DFT results

Ba<sub>3</sub>S<sub>2</sub>Te (P-3m1, trigonal) by the RPA on the volume (on PBEsol's orbitals) => RPA equilibrium volume 35.68 Å^3/atom
potassium pyrosulfate (K<sub>2</sub>S<sub>2</sub>O<sub>7</sub>) (C2, monoclinic) by GGA-PBE => E<sub>f</sub> -1.65 eV per atom [experiment: K2S2O7 (monoclinic, C2/c): formation enthalpy = -1984.5 kJ/mol, or -1.8698 eV/atom (298 K)]
Zr3TiNi2 (Fmm2) by GGA-PBE => bulk elastic modulus 123 GPa
Al<sub>8</sub>LuNi<sub>4</sub> (I4/mmm, tetragonal) by r²SCAN => E<sub>f</sub> -0.61 eV per atom
Cs<sub>4</sub>F<sub>11</sub>Mn<sub>2</sub> (I4mm, tetragonal) by r²SCAN+U => cell volume per atom 20.9 Å^3/atom
BrCl<sub>5</sub>Y<sub>2</sub> (Amm2, orthorhombic) by r²SCAN+rVV10 => calculated energy gap 3.58 eV
SrCl2 (Pnma) by GGA-PBE => E<sub>f</sub> -2.54 eV per atom [experiment: SrCl2 (Fm-3m): formation enthalpy = -828.4 kJ/mol, or -2.862 eV/atom (298 K)]
Na2AcCmPo4 (I-4m2) by r²SCANh => r²SCANh bandgap E<sub>g</sub> 2.15 eV, offset of the lowest direct bandgap above the fundamental bandgap with the r2SCANh hybrid functional 0.00 eV
As<sub>4</sub>Rb<sub>2</sub>Ru<sub>3</sub>V (P4<sub>2</sub>/mcm, tetragonal), no spin by r²SCAN+rVV10 => cell volume per atom 22.1 Å^3/atom
F<sub>8</sub>HgLu<sub>2</sub> (Ama2, orthorhombic) by HSE => E<sub>f</sub> -3.47 eV per atom
KBaNb2O6 (P4/mmm) by GGA-PBE => mass per unit volume 5.62 g cm⁻³, E<sub>hull</sub> (compound itself excluded from the hull) -8 meV/atom, cohesive energy of the solid 6.26 eV per atom, total density of states (TDOS) at E<sub>F</sub> 0.20 per eV per atom
BiBrHfO<sub>3</sub> (P4/nmm, tetragonal) by r²SCANh => magnetic moment 0.00 μ_B/atom